First-principles data

We ran optB88-vdW//rev-vdW-DF2 on the reaction Al(CH3CH(CH2)CH3)2Br* → Al(CH3CH(CH2)CH3)2* + Br* on Al-terminated D023-ZrAl3(110) (remark: this method puts whole depositions too far uphill) and found that its reaction energy (each species adsorbed separately) is -0.12 eV.